When C8H16N6O6S2 in P-1 is calculated with r²SCAN+rVV10, the H–N nearest-neighbor distance is 1.01 angstrom, the C–H nearest-neighbor distance is 1.08 angstrom, the C–N nearest-neighbor distance is 1.33 angstrom, the nearest-neighbour spacing d(C–C) is 1.39 angstrom and the O–S nearest-neighbor distance is 1.46 angstrom. We ran r2SCAN meta-GGA on orthorhombic La₅MgCo₂ in Immm, No. 71 and found that its mean atomic volume is 29.1 A^3/atom. When KHgPuSe3 in Cmcm is calculated with r²SCAN+rVV10, the K-site V_zz is 0.129 ×10²¹ V/m², the K quadrupolar asymmetry parameter η_Q is 0.19, the K quadrupolar coupling constant C_Q (absolute value) is 0.188 MHz and the max. NQR freq. (K) is 0.095 MHz. When monoclinic HfAuZn₁₁ in C2/m, No. 12 is calculated with r2SCAN meta-GGA, the shear modulus μ is 57.5 GPa, the modulus of elasticity is 148 GPa, the lateral contraction ratio ν is 0.28, the density is 9.39 g/cm^3, the bulk modulus B is 113 GPa and the Ranganathan–Ostoja-Starzewski anisotropy index is 0.25. We ran r²SCAN shifted to the HSE06 gap on RuPS in P21/c and found that its theoretical absorption onset relative to the band gap is 0.59 eV, its optical absorption edge at 10 μm⁻¹ (direct transitions only) is 1.93 eV, its direct contribution to the absorption coefficient at 589 nm is 14 per μm and its ideal solar cell efficiency η (thickness L = 0.5 μm, direct absorption) is 16.1 %. When tephroite (Mn₂SiO₄) is calculated with r²SCAN+U, the electron density-of-states effective mass is 0.43 m₀, the effective density of states for electrons at T = 300 K is 7.2e+18 per cm³, the energy separation to the next conduction band of the same spin is 0.98 eV, the effective mass of holes is 3.5 m₀, the m_h* (DOS) is 4.4 m₀ and the effective density of states for holes at T = 300 K is 2.4e+20 per cm³. When monoclinic Cs₂PuO₂Br₄ in P2₁/c, No. 14 is calculated with r²SCAN+rVV10, the energy above the hull (EAH) is 65 meV per atom, the cohesive energy E_c is 3.97 eV atom⁻¹, the density is 4.89 g/cm^3 and the formation energy per atom including spin-orbit coupling is -2.123 eV atom⁻¹. When trigonal KTlMnF₆ in P3̄1c, No. 163 is calculated with r²SCAN+U, the Mn–F nearest-neighbor distance is 2.13 angstrom, the Tl–F nearest-neighbor distance is 2.18 angstrom and the K–F nearest-neighbor distance is 2.67 angstrom.